DFT results

triclinic C2N5V2Zr5 in P1, neutral vacant N site (site 3 of 5), calculated in a cell of 28 atoms by GGA-PBEsol (remark: doubtful: the cells may differ in a second way, such as a distortion that only some of them made, so their differences needn't come from the stated change) -> electronic density of states near the Fermi level (within about 0.4 eV) 0.382 states/eV per atom
tetragonal As2GaPd7 in I4/mmm by r2SCAN meta-GGA -> electronic density of states near the Fermi level (within about 0.2 eV) 0.361 states/eV per atom
monoclinic Br2CdO2Sn2 in C2/m, 2D sheet, 1 monolayer by r²SCAN-L -> calculated VBM–CBM gap 2.7 eV
Ca8Y in I4/mmm, neutral Ca vacancy (next to 10 Ca and 2 Y), 27-atom cell by r2SCAN meta-GGA -> electronic density of states near the Fermi level (within about 0.4 eV) 1.257 states/eV per atom